DFT results

We ran DD-r2SCAN on the point defect Cr$_{Zr}$ in monoclinic zirconium dioxide (N↑ − N↓ equivalent to 1 μB at q = +1 and 2 μB at q = 0) (remark: such values missed their lab check) and found that its PL FWHM (0 K, electron capture, initial charge +1) is 0.58 eV.